We ran r²SCAN on r²SCAN+rVV10 geometries on an S atom (bonded to 3 O and C) of intact adsorbed MeSO3H on bare Ru(0001) (coverage 0.99 per nm²) (remark: at best metastable, as a reacted form is lower) and found that its Bader charge on S in the ground state is 3.12 e, its Bader charge on S in the core-hole state, including the charge of the hole is 2.18 e and its Bader electron gain ΔN of the adsorbate in response to core ionization (overestimates the transferred charge) is 0.56.